Computed values

According to PET-OMAD-S (machine-learned potential), magnesium germanium nitride (MgGeN2) in No. 156 has a volume of 12.0 Å³/atom.
At the PET-OMat-S (machine-learned potential) level, CuNZr2 in No. 160 shows a volume of 15.6 Å³/atom.